First-principles data

Compound	System	Theory	Remark	Net Mo growth per cycle (100 °C) [atoms/nm²]	Net Mo growth per cycle (200 °C) [atoms/nm²]
thermal atomic layer deposition of molybdenum from Mo(N(CH3)2)4 and SiH4 on the Mo(321) surface	doses: 10 Pa for 2 s then 100 Pa for 10 s, with 5 s purges	a mean-field microkinetic model on optB88-vdW//rev-vdW-DF2 (worse than guessing on published processes)	this model missed its lab check; every site acts as a step edge in the model; the model has no sink for the precursor's carbon, so any that stays limits growth; saturation is unsure, as dense layers rebuild the surface; no growth of Mo, with solid Si3N4 favoured; that may be false, as this functional puts deposition too far uphill	0.00	0.00